1. KCaCrBr6 in P-31c: r2SCAN+U+rVV10 field gradient Vzz (Br) 24.6 ×10²¹ V/m², field gradient's asymmetry (Br) 0.42, quadrupole coupling size (Br) 184 MHz, highest NQR line (Br) 94.6 MHz
2. Ti$_{2}$Ni$_{2}$Rh$_{2}$GaAl in P-4m2, #115: r2SCAN meta-GGA field gradient Vzz (Ni) -4.09 ×10²¹ V/m², field gradient's asymmetry (Ni) 0.16, quadrupole coupling size (Ni) 16.0 MHz, highest NQR line (Ni) 8.05 MHz, field gradient Vzz (Rh) -3.78 ×10²¹ V/m², field gradient's asymmetry (Rh) 0.16
3. Y$_{3}$Mg$_{3}$Ir$_{2}$Pt in P-62m, #189: r2SCAN meta-GGA field gradient Vzz (Y) 3.35 ×10²¹ V/m², field gradient's asymmetry (Y) 0.58, field gradient Vzz (Mg) -0.75 ×10²¹ V/m², field gradient's asymmetry (Mg) 0.29, quadrupole coupling size (Mg) 3.59 MHz, highest NQR line (Mg) 1.06 MHz
4. Ni2NdP2 in I4/mmm: r2SCAN meta-GGA field gradient Vzz (Ni) 1.46 ×10²¹ V/m², field gradient's asymmetry (Ni) 0.00, quadrupole coupling size (Ni) 5.72 MHz, highest NQR line (Ni) 2.86 MHz, field gradient Vzz (P) 7.05 ×10²¹ V/m², field gradient's asymmetry (P) 0.00
5. Nb$_{2}$NiB$_{2}$ in Cmmm, #65: r2SCAN meta-GGA field gradient Vzz (Nb) -2.74 ×10²¹ V/m², field gradient's asymmetry (Nb) 0.16, quadrupole coupling size (Nb) 21.2 MHz, highest NQR line (Nb) 3.53 MHz, field gradient Vzz (Ni) -3.54 ×10²¹ V/m², field gradient's asymmetry (Ni) 0.40
6. Dy$_{5}$Ni$_{2}$Sb in I4/mcm, #140: r2SCAN meta-GGA field gradient Vzz (Ni) -3.34 ×10²¹ V/m², field gradient's asymmetry (Ni) 0.73, quadrupole coupling size (Ni) 13.1 MHz, highest NQR line (Ni) 7.09 MHz, field gradient Vzz (Sb) 0.30 ×10²¹ V/m², field gradient's asymmetry (Sb) 0.00
7. Mg2SiS4 in I-42m: r2SCAN meta-GGA field gradient Vzz (Mg) 0.80 ×10²¹ V/m², field gradient's asymmetry (Mg) 0.00, quadrupole coupling size (Mg) 3.86 MHz, highest NQR line (Mg) 1.16 MHz, field gradient Vzz (Si) 0.74 ×10²¹ V/m², field gradient's asymmetry (Si) 0.00
8. Ag2NiVSe4 in P-42m: r2SCAN+rVV10 field gradient Vzz (Ag) -5.14 ×10²¹ V/m², field gradient's asymmetry (Ag) 0.80, field gradient Vzz (Ni) -13.9 ×10²¹ V/m², field gradient's asymmetry (Ni) 0.29, quadrupole coupling size (Ni) 54.3 MHz, highest NQR line (Ni) 27.5 MHz
9. NbMnPd$_{14}$ in P4/mmm, #123: r2SCAN meta-GGA field gradient Vzz (Nb) -2.21 ×10²¹ V/m², field gradient's asymmetry (Nb) 0.00, quadrupole coupling size (Nb) 17.1 MHz, highest NQR line (Nb) 2.85 MHz, field gradient Vzz (Mn) -0.16 ×10²¹ V/m², field gradient's asymmetry (Mn) 0.00
10. SnN2F2 in Cm: r2SCAN+rVV10 field gradient Vzz (Sn) -22.4 ×10²¹ V/m², field gradient's asymmetry (Sn) 0.73
11. DyRhGe in Pnma, #62: r2SCAN meta-GGA field gradient Vzz (Rh) 5.15 ×10²¹ V/m², field gradient's asymmetry (Rh) 0.44, field gradient Vzz (Ge) 3.65 ×10²¹ V/m², field gradient's asymmetry (Ge) 0.41, quadrupole coupling size (Ge) 17.3 MHz, highest NQR line (Ge) 2.85 MHz
12. ZrTe$_{3}$ in P2$_{1}$/m, #11: r2SCAN+rVV10 field gradient Vzz (Zr) 1.24 ×10²¹ V/m², field gradient's asymmetry (Zr) 0.71, quadrupole coupling size (Zr) 5.29 MHz, highest NQR line (Zr) 1.47 MHz
13. C$_{2}$H$_{18}$MnN$_{2}$O$_{12}$S$_{2}$ in P-1, #2: r2SCAN+U+rVV10 field gradient Vzz (N) 2.67 ×10²¹ V/m², field gradient's asymmetry (N) 0.29, quadrupole coupling size (N) 1.32 MHz, highest NQR line (N) 1.09 MHz, field gradient Vzz (Mn) -1.23 ×10²¹ V/m², field gradient's asymmetry (Mn) 0.93
14. Zr$_{4}$VFe$_{5}$ in P4/mmm, #123: r2SCAN meta-GGA field gradient Vzz (V) -0.91 ×10²¹ V/m², field gradient's asymmetry (V) 0.00, quadrupole coupling size (V) 1.14 MHz, highest NQR line (V) 0.245 MHz
15. YAuIn$_{3}$ in I4mm, #107: r2SCAN meta-GGA field gradient Vzz (Y) 5.91 ×10²¹ V/m², field gradient's asymmetry (Y) 0.00
16. CaPbMnBr$_{6}$ in P-31c, #163: r2SCAN+U+rVV10 field gradient Vzz (Ca) 0.51 ×10²¹ V/m², field gradient's asymmetry (Ca) 0.00, quadrupole coupling size (Ca) 0.507 MHz, highest NQR line (Ca) 0.109 MHz, field gradient Vzz (Pb) 0.53 ×10²¹ V/m², field gradient's asymmetry (Pb) 0.00